DFT results

[DFT-PBEsol] CePdGa6 (space group P4/mmm): N(E) within ~0.4 eV of EF = 1.469 states/eV per atom
[DFT-r2SCAN] KNaGdTaO5 (space group P4/nmm): calculated energy band gap = 3.72 eV
[DFT (LDA)] (101) ScCuOS surface (space group P4/nmm), 9.9 Å thick film: IP = 4.77 eV
[MACE-MPA-0 (machine-learned potential)] V6Mo2Mn (space group C2/m): G_VRH = 65.75 GPa, Hill Young's modulus EH = 179.2 GPa, Poisson's ratio (Hill) = 0.363, vL (polycrystal) = 6.386 km/s, speed of sound (shear waves, polycrystal) = 2.964 km/s, ΘD (elastic) = 416.2 K
[r2SCAN+rVV10] ordered W0.5Mo0.5Te2 (space group Cmm2), nanosheet, thickness 1 layer: electron affinity = 3.81 eV
[DFT-PBEsol] ScTaRuFe (space group F-43m), Hf substitutional on Ta, 1-in-8 replacement (remark: doubtful): N(E) within ~0.4 eV of EF = 0.312 states/eV per atom
[HISS] YScN2 (space group Cmmm): calculated maximum bandgap in the neighbourhood of the Fermi energy = 1.524 eV, calculated highest occupied to lowest unoccupied eigenvalue gap = 1.524 eV
[MS-PBEl] palladium selenite (PdSeO3), neutral vacancy on the Pd sublattice in a sheet, 40-atom host supercell: electron work function = 5.54 eV
[DFT-PBEsol] (110) TiW4 surface (space group I4/m), 10.0 Å thick film: N(E) within ~0.2 eV of EF = 0.900 states/eV per atom
[PBEsol+D3(BJ)] (010) CdHgZn3Te5 surface (space group Cm), 6.6 Å thick film: electron affinity = 3.71 eV
[DFT-PBEsol] Ca2CdPAs (space group Cmc21) (remark: doubtful): electron effective mass = 0.16 m₀
[HISS+SOC] HgZn2S2Se (space group P3m1): calculated energy band gap = 1.94 eV
[HSEsol] (11-20) BaIrAlO6 surface (space group P312), 5.1 Å thick film: electron affinity = 4.84 eV
[DFT-r2SCAN] (010) BaSrCrO4 surface (space group P21/m), 11.5 Å thick film: electron affinity = 2.28 eV
[PBEsol+DMFT] Hf4TaNb3N8 (space group Pm): largest paramagnetic-state d-shell local moment at long times = 0.061 μB, maximum short-time (τ = 0) d-shell moment = 1.579 μB
[DFT-PBEsol] Sr2AgAl (space group P21/m), (010) surface, 11.6 Å film: calculated energy band gap = 0.00 eV